{"formula": "near-interfacial V_O defect containing 2 added F atoms, a-Al2O3 on a-InGaZn4O7", "case": "1.0 Å into the a-InGaZn4O7 from interface 1", "xc": "HISS", "remark": "one site in one model; shallow levels aren't counted", "q for E_VBM ≤ E_F ≤ E_CBM in a-InGaZn4O7 [e]": 0.00}